Task: estimate the r²SCAN+rVV10//rev-vdW-DF2 result for *CH3N(CH2)CH3 → *CH3N(CH)CH3 + *H over Ru(0001) (remark: the same calculation in rev-vdW-DF2 missed its lab check).
Answer: transition-state energy relative to the adsorbed reactant 0.36 eV

Q: What does ωB97M-V//ωB97X-D3(BJ) give for the gas-phase dissociation CoCl2(PMe3)⁻ → CoCl(PMe3)⁻ + Cl (remark: not checked against measurements; a ground state's spin is unsure)?
A: The dissociation energy D_0 is 5.03 eV.

Q: What does scalar-relativistic r²SCAN give for a neutral K atom interacting with a neutral Ba atom in vacuum (lowest electronic state found)?
A: The highest occupied molecular orbital energy at a separation of 0.25 Å is -5.16 eV, the highest occupied molecular orbital energy at a separation of 0.3 Å is -4.83 eV, the highest occupied molecular orbital energy at a separation of 0.35 Å is -4.01 eV, the highest occupied molecular orbital energy at a separation of 0.4 Å is -3.98 eV, the highest occupied molecular orbital energy at a separation of 0.45 Å is -3.85 eV and the highest occupied molecular orbital energy at a separation of 0.5 Å is -3.36 eV.

Task: estimate the r2SCAN meta-GGA result for polar orthorhombic (Pca21) Hf0.5Zr0.5O2 with Mg on 3.12% of the cation sites and compensating vacancies on 1.56% of the O sites (clamped to the polar phase's (001) plane at -2% biaxial strain, in its own lowest orientation, one quasi-random Zr16Hf15MgO63 cell) (remark: not checked against measurements).
Answer: smallest pseudocubic lattice constant 4.948 Å, intermediate axis length of the pseudocubic unit cell 5.153 Å and longest pseudocubic lattice constant 5.279 Å

Q: What does r²SCAN molecular dynamics give for one impact of a neutral 6.8 eV Xe atom on bare Pt(111) surface (incident at 30° from the normal, on a line that passes 1.00 Å from Pt at the top and 1.90 Å from Pt at the top, slab at 0 K, depths below the host's highest atom, negative above it) (remark: one trajectory, not a mean)?
A: The substrate kinetic energy Ek at 382.4 fs is 2.33 eV.

Q: What does optB86b-vdW give for double-layer α-In2Se3 with an AcBbA lower layer (4-fold side up) and a BcCaB upper layer (4-fold side down) (under a vertical pressure of 4 GPa, sites lettered from the bottom, anions in capitals) (remark: not checked against measurements; a layer's own planes slip at some shifts, so it may keep its form only by symmetry)?
A: The out-of-plane potential difference (top minus bottom, in vacuum) is -18.1 mV, the rigid-layer shear (C) mode frequency is 21.9 cm⁻¹, the ω_LBM (rigid layers) is 37.8 cm⁻¹ and the electrostatic potential offset Δφ of the upper layer relative to the lower (averaged over atomic positions) is -16.0 mV.

Q: What does r²SCAN+rVV10 give for EtI adsorbed on Si(100)-(2×1), with one Cl on each dimer atom (coverage 0.85 per nm², intact) (remark: not checked against measurements)?
A: The Ead (negative values indicate attraction to the surface) is -0.29 eV.

Task: estimate the r²SCAN+rVV10 with PBEsol's Born charges and ε∞ result for a rutile TiO2 supercell (8 formula units) containing 1 oxygen vacancy and 2 Sc substituting for Ti (lowest arrangement found, (101) film clamped to the lattice of SnO2, space group P1, the ideal rutile cell's axes, single domain at 0 K and fixed strain) (remark: this method missed its lab check; r2SCAN+rVV10 missed a lab check of how strain shifts anatase's soft mode; undoped rutile TiO2 comes out much too soft).
Answer: change in out-of-plane polarization from 0 to 1 MV/cm, for the softer sign of the field 3.39 μC/cm² and ESD (1 MV/cm, field normal to film, softer sense) 1.69 J/cm³